Formula & Space group & System & Functional & Remark & Result & experimental value \\
\hline
(110) CdAlSiAs₃ surface & Cc & - & DFT-r2SCAN & - & surface energy 0.6 J/m² & - \\
BiScSe & P4/nmm & - & r2SCAN+rVV10 & - & bulk modulus 55 GPa & - \\
Li₂MgCrRe₂B₆P₁₂ & Cm & temperature: 300 & DFT-r2SCAN & - & share of the heat-carrying phonons' scattering that is by four-phonon collisions at 300 K by the Boltzmann equation in r2SCAN 7.4 %; free path beyond which half of the heat is carried at 300 K by the Boltzmann equation in r2SCAN 62.2 nm & - \\
PbSiAsO6 & P312 & - & r2SCAN+rVV10 & - & volume 11 Å³ per atom & - \\
Bi2In2Ga3SnO11 & P3m1 & - & DFT-r2SCAN & - & net moment 0.0 μB per atom & - \\
V₇Fe₉Sb₈ & F4̄3m & - & DFT-r2SCAN & - & bulk modulus 81 GPa & - \\
Hf5Te4 & I4/m & - & DFT-r2SCAN & - & bulk modulus 83 GPa & - \\
CrRu₅B₁₂ & P6̄m2 & - & DFT-r2SCAN & - & density 7.27 g/cm³; energy above competing phases 32 meV/atom; cohesive energy 6.36 eV/atom; states at Fermi level 0.22 per eV per atom & - \\
(011̄2) Ga₅Al₇O₁₆ surface & R3m & - & DFT-r2SCAN & may be polar & surface energy 1.4 J/m² & - \\
BeGa₂GeN₄ & I4̄ & - & r2SCAN+rVV10 & - & volume 10 Å³ per atom & - \\
NaBaP & P6̄2m & - & DFT-HSE06 & - & complexity factor of the electrons in HSE06 1; electron mass in HSE06, in the lightest direction 0.24 mₑ; electron mass in HSE06, in the heaviest direction 0.57 mₑ; least vertical distance from the electrons' band to the next, near its edge, in HSE06 0.40 eV; assured complexity factor of the electrons in HSE06 1; assured density-of-states mass of the electrons in HSE06 0.38 mₑ & - \\
SbICl₂ & P2₁/m & - & HSE06+D3 & - & net moment 0.0 μB per atom & - \\
Cd2Sn2Sb3P & C2 & - & DFT-HSE06 & - & calculated least direct gap 0.35 eV & - \\
Si₂TeS & Cc & - & r2SCAN+rVV10 & - & volume 26 Å³ per atom & - \\
Ag & Fm3̄m & - & DFT-r2SCAN & - & density 10.36 g/cm³; cohesive energy 2.87 eV/atom; states at Fermi level 0.259 per eV per atom & density = 10490 kg/m³ (>99% pure), cohesive energy = 2.97 eV per atom (sublimation energy) \\
MgSi₂C₂ & R3̄m & temperature: 300 & DFT-r2SCAN & - & lattice thermal conductivity in its best direction at 300 K by the Boltzmann equation in r2SCAN 59.31 W/(m K); mean lattice thermal conductivity with one isotope of each element at 300 K by the Boltzmann equation in r2SCAN 58.01 W/(m K); share of the heat-carrying phonons' scattering that is by four-phonon collisions at 300 K by the Boltzmann equation in r2SCAN 7.9 %; free path beyond which half of the heat is carried at 300 K by the Boltzmann equation in r2SCAN 43.8 nm; lattice thermal conductivity along a at 300 K by the Boltzmann equation in r2SCAN 59.31 W/(m K); lattice thermal conductivity along b at 300 K by the Boltzmann equation in r2SCAN 59.31 W/(m K) & - \\
MnFe3Ga & P21/m & (10-3) surface & DFT-r2SCAN & - & surface energy 1.9 J/m² & - \\
(100) CdSc₂O₄ surface & Fd3̄m & - & DFT-r2SCAN & - & ionization potential 5.5 eV & - \\
AgNiCoO₄ & P2/m & - & DFT-HSE06 & - & calculated band gap 1.5 eV & - \\
CsRb₃Ba₄Fe₂Nb₆O₂₄ & R3m & - & r2SCAN+U & - & net moment 0.0 μB per atom & - \\
LiLa₂Mg₃ & R3̄m & - & DFT-r2SCAN & - & net moment 0.0 μB per atom & - \\
PbGeTeSe & R3m & - & HSE06 with spin-orbit coupling & - & share of the conduction edge's spins on one axis in HSE06 73 %; spin splitting at the conduction edge in HSE06 99 meV; band gap with spin-orbit coupling in HSE06 0.59 eV; share of the valence edge's spins on one axis in HSE06 50 %; spin splitting at the valence edge in HSE06 330 meV; linear coefficient of the valence edge's spin splitting in HSE06 2.57 eV Å & - \\
RhSiSe & P2₁3 & - & r2SCAN+rVV10 & - & density 6.83 g/cm³; energy above competing phases 267 meV/atom; cohesive energy 4.86 eV/atom; states at Fermi level 0.82 per eV per atom & - \\
CaSn₄ & Cmcm & - & DFT-r2SCAN & - & shear modulus 15 GPa; Young's modulus 40 GPa & - \\